Computed values

Formula	Symmetry	Case	Method	Remark	Result
Y3Cu2Al	P4/mmm	(110) surface, 4.9 Å film	r2SCAN+D3(BJ)-ATM	-	density of states within about 0.2 eV of the Fermi level 1.164 states/eV per atom
trigonal Cs2NaMnH6	P-3m1, #164	neutral missing manganese atom, 60-atom cell	HISS	doubtful	calculated widest gap near the Fermi level 2.257 eV; calculated gap between filled and empty levels 2.257 eV
tetragonal BeHgS2 (110) surface	I-42d, #122	5.8 Å film	PBEsol	-	surface energy 0.45 J/m2
tetragonal Y2MnS4	I4_1/amd, #141	indium dopant on an yttrium site, 1 in 8	PBEsol	-	calculated widest gap near the Fermi level 0.791 eV; calculated gap between filled and empty levels 0.791 eV
K7NaO4	Imm2	-	MACE-MPA-0 (machine-learned potential)	-	volume 25.4 Å³/atom
scheelite-type YVO4	-	platinum dopant on a vanadium site, 1 in 4	LDA+U	-	net spin moment of the cell 1 μB; largest spin moment on one atom 0.349 μB
monoclinic K4ThO4	C2/m, #12	-	SevenNet-0 (machine-learned potential)	-	lowest optical phonon at the zone centre (negative if imaginary) 85.67 cm⁻¹
orthorhombic Ir2AuZn4	Cmmm, #65	gallium dopant on a zinc site (11-fold site), 1 in 16	r2SCAN	-	lattice constant a 5.894 Å; lattice constant b 8.563 Å; lattice constant c 4.263 Å; mean distance from the doped site to its 11 nearest neighbours 2.779 Å; change in volume per atom 0.211 %